Computed values

HSE06-D3(BJ)//r²SCAN+rVV10 gives the reaction O-Si(nPr)(OMe)2* + H → O-Si(OMe)2* + C3H8 (ligand's removal by a hydrogen atom; following O-H* + Si(nPr)(OMe)3 → O-Si(nPr)(OMe)2* + MeOH; the grafted Si is bonded to one O of the surface) on α-cristobalite SiO2(101) with 4.9 single silanols per nm² (1.63 nm² cell) (remark: not checked against measurements) an activation barrier relative to the adsorbed state of 1.31 eV, a relative energy of the transition state (zero = separated reactants) of 1.30 eV, an energy barrier of the reverse surface reaction, from adsorbed products of 1.93 eV and an overall energy barrier including desorption (largest rise from any state to a later one) of 1.31 eV.

HSE06-D3(BJ)//r²SCAN+rVV10 gives the etch step *AlF + HF(g) → *AlF-F + H (on 1 O) (HF splitting its H-F bond; once the site has reacted with 1 HF) on bare α-Al2O3(0001) (1.37 nm² cell) (remark: not checked against measurements; a barrierless path may exist) an activation barrier relative to the adsorbed state of 0.57 eV, an apparent activation barrier relative to the separated reactants of -0.07 eV and an activation energy of the reverse reaction of 0.27 eV.

ωB97M-V//r²SCAN+rVV10 with a CCSD(T) cluster correction predicts that the reaction SiCl2(g) + Cl* → SiCl3* (insertion in a surface bond) at a surface Si atom on Cl-covered Si(001)-2×1, strained by −1.5% in its plane (2.29 nm² cell) (remark: not checked against measurements) has an activation barrier relative to the adsorbed state of 0.59 eV, a relative energy of the transition state (zero = separated reactants) of 0.29 eV, an activation energy of the reverse reaction of 1.81 eV and an overall barrier height, largest energy difference between any state and a later, higher one of 0.59 eV.

r²SCAN+rVV10 gives the etch step HF(g) → F (on 2 Sr) + H (on 1 O) (HF splitting its H-F bond, starting over Sr and O) on pristine tetragonal SrTiO3(001) with SrO termination (periodic surface cell, 1.21 nm² in area) (remark: not checked against measurements; no saddle was found) an activation energy from the initial state of 0.00 eV.

r²SCAN+rVV10 gives the reaction Si2H6(g) → SiH3* + SiH3* (dissociative adsorption; SiH3 goes to the Ge atom and SiH3 to the Si atom) at neighbouring atoms of two dimers in one row (bare Si and bare Ge) on otherwise H-covered Si(001)-2×1 (2.36 nm² cell) (remark: this method missed its lab check on barriers) an activation barrier relative to the adsorbed state of 0.33 eV, a relative energy of the transition state (zero = separated reactants) of -0.14 eV, an activation energy of the reverse reaction of 2.43 eV and an overall barrier height, largest energy difference between any state and a later, higher one of 0.33 eV.

HSE06-D3(BJ)//r²SCAN+rVV10 with a ωB97M-V cluster correction predicts that the etch step (*N)2(*NH)Si(OCH3) + HF(g) → (*N)2SiF(OCH3)···*NH2 (HF adding across the Si-N back bond (to *NH)) on β-Si3N4(0001) with 6.0 × 10¹⁴ NH2/cm² and 6.0 × 10¹⁴ NH/cm² (simulation box with 1.50 nm² in-plane area) (remark: r2SCAN+rVV10 missed its lab check on barriers) has an activation barrier relative to the adsorbed reactants of 1.47 eV, a transition state energy ETS referenced to the free reactants of 0.75 eV and a reverse barrier height of 0.31 eV.